Simulation summary

Sn2Au4CaBa [R-3m] was studied in r2SCAN meta-GGA, where its interband contribution to ε2 at 3 eV equals 6.6 and its interband contribution to ε2 at 5 eV equals 5.7.
Within r2SCAN meta-GGA, In4Ni [Im-3m] is found to have an interband contribution to ε2 at 0.5 eV of 53, an interband contribution to ε2 at 0.75 eV of 40, an interband contribution to ε2 at 1 eV of 23, an interband contribution to ε2 at 1.25 eV of 17, an interband contribution to ε2 at 1.5 eV of 16 and an interband contribution to ε2 at 2 eV of 13.
ZnAuBa2Ge2 [P-6m2] was studied in r2SCAN meta-GGA, where its interband contribution to ε2 at 3 eV equals 6.5 and its interband contribution to ε2 at 5 eV equals 7.2.
Within r2SCAN meta-GGA, IrNbB3 [Cmcm] is found to have an interband contribution to ε2 at 3 eV of 16 and an interband contribution to ε2 at 5 eV of 9.9.
Within r2SCAN meta-GGA, GaCo3Mg2 [P63/mmc] is found to have an interband contribution to ε2 at 0.5 eV of 94, an interband contribution to ε2 at 0.75 eV of 81, an interband contribution to ε2 at 1 eV of 52, an interband contribution to ε2 at 1.25 eV of 35, an interband contribution to ε2 at 1.5 eV of 27 and an interband contribution to ε2 at 2 eV of 14.
Within r2SCAN meta-GGA, Au3Y2Si2 [C2/m] is found to have an interband contribution to ε2 at 0.5 eV of 25, an interband contribution to ε2 at 0.75 eV of 21, an interband contribution to ε2 at 1 eV of 19, an interband contribution to ε2 at 1.25 eV of 25, an interband contribution to ε2 at 1.5 eV of 22 and an interband contribution to ε2 at 2 eV of 22.
Within r2SCAN meta-GGA, Cu4NiYb [F-43m] is found to have an interband contribution to ε2 at 0.5 eV of 119, an interband contribution to ε2 at 0.75 eV of 49, an interband contribution to ε2 at 1 eV of 33, an interband contribution to ε2 at 1.25 eV of 49, an interband contribution to ε2 at 1.5 eV of 30 and an interband contribution to ε2 at 2 eV of 24.
InZnMg5 [P4/mmm] was studied in r2SCAN meta-GGA, where its interband contribution to ε2 at 0.5 eV equals 95, its interband contribution to ε2 at 0.75 eV equals 39, its interband contribution to ε2 at 1 eV equals 22, its interband contribution to ε2 at 1.25 eV equals 30, its interband contribution to ε2 at 1.5 eV equals 41 and its interband contribution to ε2 at 2 eV equals 17.
SrGaGe3 [P21/m] was studied in r2SCAN meta-GGA, where its interband contribution to ε2 at 3 eV equals 18 and its interband contribution to ε2 at 5 eV equals 8.5.
Within r2SCAN meta-GGA, Zn2Ga5Al5 [C2/m] is found to have an interband contribution to ε2 at 3 eV of 8.6 and an interband contribution to ε2 at 5 eV of 1.8.
Within r2SCAN meta-GGA, Ru4ThB4 [I41/acd] is found to have an interband contribution to ε2 at 3 eV of 18 and an interband contribution to ε2 at 5 eV of 11.
La3Pd4Cu4 [Immm] was studied in r2SCAN meta-GGA, where its interband contribution to ε2 at 0.5 eV equals 60, its interband contribution to ε2 at 0.75 eV equals 48, its interband contribution to ε2 at 1 eV equals 35, its interband contribution to ε2 at 1.25 eV equals 23, its interband contribution to ε2 at 1.5 eV equals 21 and its interband contribution to ε2 at 2 eV equals 17.
Within r2SCAN meta-GGA, NiMg2Sc [Cmcm] is found to have an interband contribution to ε2 at 0.5 eV of 63, an interband contribution to ε2 at 0.75 eV of 48, an interband contribution to ε2 at 1 eV of 28, an interband contribution to ε2 at 1.25 eV of 27, an interband contribution to ε2 at 1.5 eV of 22 and an interband contribution to ε2 at 2 eV of 18.
CuTi8N4 [C2/m] was studied in r2SCAN meta-GGA, where its interband contribution to ε2 at 0.5 eV equals 58, its interband contribution to ε2 at 0.75 eV equals 41, its interband contribution to ε2 at 1 eV equals 36, its interband contribution to ε2 at 1.25 eV equals 28, its interband contribution to ε2 at 1.5 eV equals 25 and its interband contribution to ε2 at 2 eV equals 17.
Within r2SCAN meta-GGA, SrPdZn2 [Cmcm] is found to have an interband contribution to ε2 at 0.5 eV of 66, an interband contribution to ε2 at 0.75 eV of 53, an interband contribution to ε2 at 1 eV of 30, an interband contribution to ε2 at 1.25 eV of 28, an interband contribution to ε2 at 1.5 eV of 20 and an interband contribution to ε2 at 2 eV of 10.
CuIrNi2 [Cmmm] was studied in r2SCAN meta-GGA, where its interband contribution to ε2 at 3 eV equals 13 and its interband contribution to ε2 at 5 eV equals 5.2.
Y8GeBi3Te4 [R-3m] was studied in r2SCAN+rVV10, where its interband contribution to ε2 at 3 eV equals 8.3 and its interband contribution to ε2 at 5 eV equals 9.9.
ordered Ta0.5Nb0.5 [Pm-3m] was studied in r2SCAN meta-GGA, where its interband contribution to ε2 at 0.5 eV equals 6.6, its interband contribution to ε2 at 0.75 eV equals 4.9, its interband contribution to ε2 at 1 eV equals 6.3, its interband contribution to ε2 at 1.25 eV equals 8.4, its interband contribution to ε2 at 1.5 eV equals 9.0 and its interband contribution to ε2 at 2 eV equals 9.3.
Within r2SCAN meta-GGA, Ag3Al [I4/mmm] is found to have an interband contribution to ε2 at 3 eV of 8.5 and an interband contribution to ε2 at 5 eV of 3.9.
Within r2SCAN meta-GGA, Pt3Sc2Sr [P4/mmm] is found to have an interband contribution to ε2 at 3 eV of 4.8 and an interband contribution to ε2 at 5 eV of 9.9.
Within r2SCAN meta-GGA, C15 Os2Th is found to have an interband contribution to ε2 at 3 eV of 20 and an interband contribution to ε2 at 5 eV of 13.
La4SBr5 [C2/m] was studied in r2SCAN+rVV10, where its interband contribution to ε2 at 0.5 eV equals 7.6, its interband contribution to ε2 at 0.75 eV equals 16, its interband contribution to ε2 at 1 eV equals 18, its interband contribution to ε2 at 1.25 eV equals 13, its interband contribution to ε2 at 1.5 eV equals 13 and its interband contribution to ε2 at 2 eV equals 5.4.
Zr3Fe2Co [Cmmm] was studied in r2SCAN meta-GGA, where its interband contribution to ε2 at 0.5 eV equals 25, its interband contribution to ε2 at 0.75 eV equals 16, its interband contribution to ε2 at 1 eV equals 17, its interband contribution to ε2 at 1.25 eV equals 17, its interband contribution to ε2 at 1.5 eV equals 20 and its interband contribution to ε2 at 2 eV equals 22.
Within r2SCAN meta-GGA, NiSc3 [Pnma] is found to have an interband contribution to ε2 at 3 eV of 13 and an interband contribution to ε2 at 5 eV of 4.3.